Computed values

1. Ni8Bi2P (space group Immm): DFT-PBEsol bulk modulus K 154 GPa
2. Ta5C3P2 (space group R-3m): PET-OMAD-S (machine-learned potential) bulk modulus K 246 GPa
3. UIrSb (space group F-43m): DFT-PBEsol bulk modulus K 145 GPa
4. Ni3Ga (space group I4/mmm): DFT-PBEsol bulk modulus K 208 GPa